amorphous InGaZnO4 of low density (5.24 g/cm³), mean spectrum of 8 random O atoms, defect-free, quenched sample 6, 1 eV broadening, energy scale calibrated to ZnO's measured peak
functional: r2SCAN with half a core hole
remark: not checked against measurements; a learned potential made the glass
height of the only peak in the O K-edge absorption cross-section: 1.18 Mb

amorphous oxide of In and Zn in the atomic ratio 5:1, O atom (neighbours Zn at 2.00 Å (which has 4 O), In at 2.06 Å (4 O), In at 2.18 Å (6 O), In at 2.33 Å (6 O); 3.22 Å from the defect) at an O vacancy (charge 0; the missing O was bonded to 3 In and 1 Zn; nearest metals In at 1.8 Å, Zn at 2.4 Å, In at 2.6 Å, In at 2.7 Å and In at 3.0 Å), broadened by 1 eV, energy scale aligned to the experimental peak of ZnO
functional: r2SCAN with half a core hole
remark: not checked against measurements; a learned potential made the glass; it may ionize in a larger cell
O K-edge absorption intensity at the top of peak 1 of 4 (as a cross section): 0.98 Mb
oxygen K-edge photoabsorption cross section at peak 2 of 4: 0.84 Mb
oxygen K-edge X-ray absorption cross section at peak 3 of 4: 0.56 Mb
σ_peak (O K-edge, peak 4 of 4): 0.47 Mb

amorphous oxide of Ga and Zn in the atomic ratio 5:1, O atom (neighbours Ga at 1.83 Å (which has 4 O), Ga at 1.87 Å (5 O), Ga at 1.88 Å (4 O)), pristine, quenched model 4, 1 eV broadening, energies calibrated against the measured ZnO peak
functional: LAK with a full core hole on r2SCAN geometries
remark: not checked against measurements; a learned potential made the glass
O K-edge absorption intensity at the top of peak 1 of 2 (as a cross section): 1.62 Mb
oxygen K-edge photoabsorption cross section at peak 2 of 2: 0.83 Mb

amorphous oxide of Ga and Zn in the atomic ratio 1:1, O atom (neighbours Ga at 1.86 Å (which has 4 O), Ga at 1.89 Å (4 O), Zn at 1.96 Å (4 O); 3.16 Å from the defect) at an O vacancy (charge +2; the missing O was bonded to 2 Ga and 1 Zn; nearest metals Zn at 2.7 Å, Ga at 2.7 Å, Ga at 3.1 Å, Zn at 3.7 Å and Ga at 3.8 Å), broadened by 1 eV, energy scale aligned to the experimental peak of ZnO
functional: r2SCAN with half a core hole
remark: not checked against measurements; a learned potential made the glass
O K-edge absorption intensity at the top of peak 1 of 3 (as a cross section): 1.27 Mb
oxygen K-edge photoabsorption cross section at peak 2 of 3: 1.04 Mb
oxygen K-edge X-ray absorption cross section at peak 3 of 3: 0.53 Mb

amorphous mixed oxide of indium, gallium and zinc in the atomic proportions 1:3:2, O atom (of a hydroxyl; neighbours Zn at 1.91 Å (which has 4 O), Zn at 2.01 Å (4 O), Zn at 2.09 Å (5 O); H at 0.993 Å; 0.99 Å from the defect) at interstitial H (charge +1; as a hydroxyl; nearest metals Ga at 2.3 Å, Zn at 2.4 Å, Zn at 2.4 Å, Ga at 2.7 Å and Zn at 2.7 Å), broadened by 1 eV, energy scale aligned to the experimental peak of ZnO
functional: r2SCAN with half a core hole
remark: not checked against measurements; a learned potential made the glass
O K-edge absorption intensity at the top of peak 1 of 3 (as a cross section): 0.83 Mb
oxygen K-edge photoabsorption cross section at peak 2 of 3: 1.69 Mb
oxygen K-edge X-ray absorption cross section at peak 3 of 3: 0.47 Mb

amorphous oxide of In and Zn in the atomic ratio 1:2, mean spectrum of 8 random O atoms, pristine, quenched model 4, 1 eV broadening, energies calibrated against the measured ZnO peak
functional: r2SCAN with half a core hole
remark: not checked against measurements; a learned potential made the glass
height of the only peak in the O K-edge absorption cross-section: 0.95 Mb

amorphous oxide of Ga and Zn in the atomic ratio 2:1, O atom (of a hydroxyl; neighbours Zn at 1.89 Å (which has 4 O), Zn at 1.89 Å (4 O); H at 0.992 Å; 0.99 Å from the defect) at interstitial H (charge +1; as a hydroxyl; nearest metals Zn at 2.3 Å, Ga at 2.4 Å, Zn at 2.5 Å, Ga at 2.7 Å and Ga at 3.2 Å), broadened by 1 eV, energy scale aligned to the experimental peak of ZnO
functional: LAK with a full core hole on r2SCAN geometries
remark: not checked against measurements; a learned potential made the glass; includes a lasting rearrangement of the glass
O K-edge absorption intensity at the top of peak 1 of 3 (as a cross section): 1.28 Mb
oxygen K-edge photoabsorption cross section at peak 2 of 3: 0.84 Mb
oxygen K-edge X-ray absorption cross section at peak 3 of 3: 0.49 Mb

amorphous oxide of In and Ga in the atomic ratio 3:1, mean spectrum of 8 random O atoms, pristine, quenched model 7, 1 eV broadening, energies calibrated against the measured ZnO peak
functional: r2SCAN with a full core hole
remark: not checked against measurements; a learned potential made the glass
O K-edge absorption intensity at the top of peak 1 of 2 (as a cross section): 1.07 Mb
oxygen K-edge photoabsorption cross section at peak 2 of 2: 0.74 Mb

amorphous mixed oxide of indium, gallium and zinc in the atomic proportions 2:3:1, O atom (neighbours Ga at 1.86 Å (which has 4 O), In at 2.13 Å (5 O), In at 2.14 Å (6 O); 3.25 Å from the defect) at an O vacancy (charge +2; the missing O was bonded to 2 In and 1 Ga; nearest metals In at 2.1 Å, In at 2.4 Å, Ga at 2.8 Å, Ga at 3.1 Å and Zn at 3.3 Å), broadened by 1 eV, energy scale aligned to the experimental peak of ZnO
functional: r2SCAN with a full core hole
remark: not checked against measurements; a learned potential made the glass; includes a lasting rearrangement of the glass
O K-edge absorption intensity at the top of peak 1 of 3 (as a cross section): 1.01 Mb
oxygen K-edge photoabsorption cross section at peak 2 of 3: 0.80 Mb
oxygen K-edge X-ray absorption cross section at peak 3 of 3: 0.39 Mb

amorphous oxide of In and Ga in the atomic ratio 1:2, O atom (neighbours Ga at 1.80 Å (which has 4 O), In at 2.10 Å (5 O), In at 2.31 Å (6 O)), pristine, quenched model 8, 1 eV broadening, energies calibrated against the measured ZnO peak
functional: r2SCAN with a full core hole
remark: not checked against measurements; a learned potential made the glass
O K-edge absorption intensity at the top of peak 1 of 3 (as a cross section): 1.10 Mb
oxygen K-edge photoabsorption cross section at peak 2 of 3: 1.02 Mb
oxygen K-edge X-ray absorption cross section at peak 3 of 3: 0.42 Mb

amorphous mixed oxide of indium, gallium and zinc in the atomic proportions 2:2:1, O atom (neighbours Ga at 1.89 Å (which has 4 O), In at 2.13 Å (5 O), In at 2.27 Å (5 O), In at 2.32 Å (5 O)), pristine, quenched model 7, 1 eV broadening, energies calibrated against the measured ZnO peak
functional: LAK with a full core hole on r2SCAN geometries
remark: not checked against measurements; a learned potential made the glass
O K-edge absorption intensity at the top of peak 1 of 3 (as a cross section): 1.25 Mb
oxygen K-edge photoabsorption cross section at peak 2 of 3: 0.64 Mb
oxygen K-edge X-ray absorption cross section at peak 3 of 3: 0.65 Mb

amorphous In-Ga-Zn oxide (In:Ga:Zn = 3:1:1), O atom (of a hydroxyl; neighbours In at 2.21 Å (which has 6 O), In at 2.23 Å (6 O), In at 2.29 Å (6 O); H at 0.972 Å; 0.97 Å from the defect) at interstitial H (charge +1; as a hydroxyl; nearest metals In at 2.6 Å, In at 2.6 Å, In at 2.6 Å, Ga at 2.7 Å and In at 2.8 Å), 1 eV broadening, energy scale calibrated to ZnO's measured peak
functional: r2SCAN with half a core hole
remark: not checked against measurements; a learned potential made the glass; includes a lasting rearrangement of the glass
O K-edge absorption intensity at the top of peak 1 of 2 (as a cross section): 1.24 Mb
oxygen K-edge photoabsorption cross section at peak 2 of 2: 1.09 Mb

amorphous mixed oxide of indium, gallium and zinc in the atomic proportions 5:1:3, O atom (neighbours Zn at 2.11 Å (which has 5 O), In at 2.11 Å (5 O), Zn at 2.12 Å (5 O), In at 2.21 Å (6 O)), pristine, quenched model 5, 1 eV broadening, energies calibrated against the measured ZnO peak
functional: r2SCAN with a full core hole
remark: not checked against measurements; a learned potential made the glass
O K-edge absorption intensity at the top of peak 1 of 3 (as a cross section): 0.88 Mb
oxygen K-edge photoabsorption cross section at peak 2 of 3: 0.74 Mb
oxygen K-edge X-ray absorption cross section at peak 3 of 3: 0.39 Mb

amorphous oxide of In and Ga in the atomic ratio 1:5, O atom (neighbours Ga at 1.81 Å (which has 4 O), Ga at 1.84 Å (4 O), Ga at 2.04 Å (3 O); 2.94 Å from the defect) at an O vacancy (charge 0; the missing O was bonded to 4 Ga; nearest metals Ga at 1.5 Å, Ga at 2.0 Å, Ga at 2.3 Å, Ga at 2.4 Å and Ga at 3.3 Å), broadened by 1 eV, energy scale aligned to the experimental peak of ZnO
functional: r2SCAN with half a core hole
remark: not checked against measurements; a learned potential made the glass
O K-edge absorption intensity at the top of peak 1 of 3 (as a cross section): 1.25 Mb
oxygen K-edge photoabsorption cross section at peak 2 of 3: 0.95 Mb
oxygen K-edge X-ray absorption cross section at peak 3 of 3: 0.49 Mb

amorphous oxide of Ga and Zn in the atomic ratio 1:2, mean spectrum of 8 random O atoms, pristine, quenched model 6, 1 eV broadening, energies calibrated against the measured ZnO peak
functional: r2SCAN with half a core hole
remark: not checked against measurements; a learned potential made the glass
height of the only peak in the O K-edge absorption cross-section: 1.16 Mb

amorphous mixed oxide of indium, gallium and zinc in the atomic proportions 5:1:6, O atom (neighbours Ga at 1.90 Å (which has 4 O), Zn at 2.01 Å (4 O), In at 2.08 Å (5 O), Zn at 2.18 Å (5 O)), pristine, quenched model 5, 1 eV broadening, energies calibrated against the measured ZnO peak
functional: r2SCAN with half a core hole
remark: not checked against measurements; a learned potential made the glass
O K-edge absorption intensity at the top of peak 1 of 2 (as a cross section): 1.23 Mb
oxygen K-edge photoabsorption cross section at peak 2 of 2: 0.75 Mb

amorphous mixed oxide of indium, gallium and zinc in the atomic proportions 2:1:3, O atom (neighbours In at 2.15 Å (which has 6 O), In at 2.18 Å (6 O), In at 2.22 Å (6 O), In at 2.28 Å (5 O)), pristine, quenched model 3, 1 eV broadening, energies calibrated against the measured ZnO peak
functional: r2SCAN with a full core hole
remark: not checked against measurements; a learned potential made the glass
O K-edge absorption intensity at the top of peak 1 of 5 (as a cross section): 1.02 Mb
oxygen K-edge photoabsorption cross section at peak 2 of 5: 0.94 Mb
oxygen K-edge X-ray absorption cross section at peak 3 of 5: 0.65 Mb
σ_peak (O K-edge, peak 4 of 5): 0.64 Mb
σ_peak (O K-edge, peak 5 of 5): 0.42 Mb

amorphous mixed oxide of indium, gallium and zinc in the atomic proportions 2:1:1, O atom (neighbours In at 2.05 Å (which has 5 O), In at 2.09 Å (6 O), In at 2.19 Å (6 O); 2.94 Å from the defect) at an O vacancy (charge 0; the missing O was bonded to 1 In, 2 Ga and 1 Zn; nearest metals Ga at 1.6 Å, Ga at 1.6 Å, In at 2.2 Å, Zn at 2.4 Å and In at 3.7 Å), broadened by 1 eV, energy scale aligned to the experimental peak of ZnO
functional: r2SCAN with a full core hole
remark: not checked against measurements; a learned potential made the glass
O K-edge absorption intensity at the top of peak 1 of 2 (as a cross section): 0.83 Mb
oxygen K-edge photoabsorption cross section at peak 2 of 2: 0.82 Mb

amorphous In-Ga-Zn oxide (In:Ga:Zn = 1:4:1), O atom (neighbours Ga at 1.83 Å (which has 4 O), Ga at 1.87 Å (5 O), Ga at 2.01 Å (6 O)), defect-free, quenched sample 2, 1 eV broadening, energy scale calibrated to ZnO's measured peak
functional: r2SCAN with half a core hole
remark: not checked against measurements; a learned potential made the glass
O K-edge absorption intensity at the top of peak 1 of 2 (as a cross section): 1.42 Mb
oxygen K-edge photoabsorption cross section at peak 2 of 2: 0.84 Mb

amorphous oxide of Ga and Zn in the atomic ratio 1:5, O atom (neighbours Zn at 1.87 Å (which has 4 O), Zn at 2.00 Å (4 O), Zn at 2.04 Å (4 O), Zn at 2.05 Å (4 O)), pristine, quenched model 7, 1 eV broadening, energies calibrated against the measured ZnO peak
functional: r2SCAN with half a core hole
remark: not checked against measurements; a learned potential made the glass
O K-edge absorption intensity at the top of peak 1 of 4 (as a cross section): 0.99 Mb
oxygen K-edge photoabsorption cross section at peak 2 of 4: 0.96 Mb
oxygen K-edge X-ray absorption cross section at peak 3 of 4: 0.71 Mb
σ_peak (O K-edge, peak 4 of 4): 0.78 Mb

amorphous oxide of In and Zn in the atomic ratio 2:1, O atom (neighbours Zn at 1.97 Å (which has 4 O), Zn at 2.08 Å (4 O), In at 2.12 Å (5 O), In at 2.23 Å (6 O)), pristine, quenched model 6, 1 eV broadening, energies calibrated against the measured ZnO peak
functional: r2SCAN with a full core hole
remark: not checked against measurements; a learned potential made the glass
O K-edge absorption intensity at the top of peak 1 of 3 (as a cross section): 1.03 Mb
oxygen K-edge photoabsorption cross section at peak 2 of 3: 0.82 Mb
oxygen K-edge X-ray absorption cross section at peak 3 of 3: 0.50 Mb

amorphous oxide of In and Zn in the atomic ratio 1:1, O atom (neighbours Zn at 1.94 Å (which has 4 O), Zn at 2.04 Å (4 O), In at 2.17 Å (6 O), In at 2.45 Å (4 O); 3.85 Å from the defect) at an O vacancy (charge 0; the missing O was bonded to 1 In and 2 Zn; nearest metals Zn at 1.7 Å, In at 1.8 Å, Zn at 2.3 Å, Zn at 3.4 Å and Zn at 3.5 Å), broadened by 1 eV, energy scale aligned to the experimental peak of ZnO
functional: r2SCAN with half a core hole
remark: not checked against measurements; a learned potential made the glass; the structure isn't a minimum in HSE06
O K-edge absorption intensity at the top of peak 1 of 3 (as a cross section): 0.99 Mb
oxygen K-edge photoabsorption cross section at peak 2 of 3: 0.98 Mb
oxygen K-edge X-ray absorption cross section at peak 3 of 3: 0.43 Mb

amorphous mixed oxide of indium, gallium and zinc in the atomic proportions 1:1:2, O atom (neighbours Zn at 1.89 Å (which has 4 O), Zn at 2.04 Å (5 O), Zn at 2.09 Å (4 O), Zn at 2.10 Å (4 O)), pristine, quenched model 6, 1 eV broadening, energies calibrated against the measured ZnO peak
functional: r2SCAN with half a core hole
remark: not checked against measurements; a learned potential made the glass
O K-edge absorption intensity at the top of peak 1 of 2 (as a cross section): 1.45 Mb
oxygen K-edge photoabsorption cross section at peak 2 of 2: 0.47 Mb

amorphous oxide of In and Ga in the atomic ratio 1:1, O atom (of a hydroxyl; neighbours In at 2.11 Å (which has 5 O), In at 2.12 Å (6 O); H at 0.973 Å; 0.97 Å from the defect) at interstitial H (charge +1; as a hydroxyl; nearest metals In at 2.7 Å, In at 2.7 Å, In at 2.8 Å, Ga at 3.0 Å and Ga at 3.4 Å), broadened by 1 eV, energy scale aligned to the experimental peak of ZnO
functional: r2SCAN with half a core hole
remark: not checked against measurements; a learned potential made the glass
O K-edge absorption intensity at the top of peak 1 of 2 (as a cross section): 0.61 Mb
oxygen K-edge photoabsorption cross section at peak 2 of 2: 1.23 Mb